Computed values

Task: estimate the GGA-PBEsol result for Ir substituting for Ni (site 1 of 2) in Ni$_{3}$La$_{4}$O$_{8}$ in No. 69 (1 in 6).
Answer: density of states within about 0.4 eV of the Fermi level 0.417 states/eV per atom, spin polarisation near the Fermi level -32.12 %, net spin moment of the cell 3.033 μB and largest spin moment on one atom 1.003 μB

Q: What does GGA-PBEsol give for Al$_{3}$IrTa$_{2}$ in No. 194?
A: The density of states within about 0.4 eV of the Fermi level is 0.512 states/eV per atom, the shear modulus (Hill average) is 113.8 GPa, the Young's modulus (Hill average) is 286.6 GPa, the elastic constant C11 is 335.5 GPa, the elastic constant C12 is 112.7 GPa and the elastic constant C13 is 134.0 GPa.

Task: estimate the HSE result for C substituting for B in CrB-type MnB (12.5% C).
Answer: density of states within about 0.4 eV of the Fermi level 0.261 states/eV per atom, spin polarisation near the Fermi level -23.75 %, net spin moment of the cell 24.27 μB and largest spin moment on one atom 3.318 μB

Q: What does LDA give for WC-type MoN in P-6m2?
A: The density of states within about 0.4 eV of the Fermi level is 0.557 states/eV per atom.

Q: What does GGA-PBEsol give for Li substituting for Cu (site 2 of 3) in Al$_{6}$Cu$_{3}$NiCo$_{2}$ in No. 1 (1 in 9)?
A: The density of states within about 0.4 eV of the Fermi level is 0.369 states/eV per atom, the spin polarisation near the Fermi level is -0.58 % and the largest spin moment on one atom is 0.072 μB.

Q: What does GGA-PBEsol give for Sn$_{4}$Zn$_{4}$CaBa$_{3}$ in No. 12?
A: The density of states within about 0.4 eV of the Fermi level is 0.362 states/eV per atom.

Q: What does GGA-PBEsol give for a neutral Au vacancy (next to 6 Au, 4 Cu and 2 Ga) in Au6Cu3Ga2 in P-1 (33-atom cell)?
A: The density of states within about 0.4 eV of the Fermi level is 0.298 states/eV per atom.

Q: What does GGA-PBEsol give for Cu$_{4}$CsSe$_{3}$ in No. 123?
A: The density of states within about 0.4 eV of the Fermi level is 0.480 states/eV per atom.

Task: estimate the LDA result for P substituting for O in Sr2CoO2Br2 in I4/mmm (1 in 10).
Answer: density of states within about 0.4 eV of the Fermi level 0.601 states/eV per atom, spin polarisation near the Fermi level -72.66 %, net spin moment of the cell 12.09 μB and largest spin moment on one atom 2.104 μB

Task: estimate the LAK result for ZrTe$_{2}$S in No. 11.
Answer: density of states within about 0.4 eV of the Fermi level 0.200 states/eV per atom

Task: estimate the r2SCAN+SOC result for Te substituting for As (site 3 of 3) in Al$_{5}$BN$_{3}$As$_{3}$ in No. 156 (1 in 12).
Answer: density of states within about 0.4 eV of the Fermi level 0.105 states/eV per atom

Task: estimate the rev-vdW-DF2 result for a neutral In-on-Pt antisite in Mg3RhPt2In3 in P31m (54-atom cell).
Answer: density of states within about 0.4 eV of the Fermi level 0.404 states/eV per atom

Q: What does r²SCAN give for V5W3 in Cmmm?
A: The density of states within about 0.4 eV of the Fermi level is 1.095 states/eV per atom, the shear modulus (Hill average) is 70.15 GPa, the Young's modulus (Hill average) is 191.7 GPa, the Poisson's ratio (Hill average) is 0.366, the longitudinal speed of sound in a polycrystal is 5.319 km/s and the transverse speed of sound in a polycrystal is 2.444 km/s.

Task: estimate the WC result for Al$_{2}$Tl$_{4}$Mg$_{3}$ in No. 12.
Answer: density of states within about 0.4 eV of the Fermi level 0.400 states/eV per atom

Q: What does r²SCAN give for SnIn$_{2}$Mg$_{9}$ in No. 123?
A: The density of states within about 0.4 eV of the Fermi level is 0.359 states/eV per atom.

Task: estimate the rev-vdW-DF2 result for a neutral Te monovacancy (next to 3 Hf) in a sheet of TiHf$_{2}$Te$_{6}$ (27-atom cell).
Answer: density of states within about 0.4 eV of the Fermi level 0.531 states/eV per atom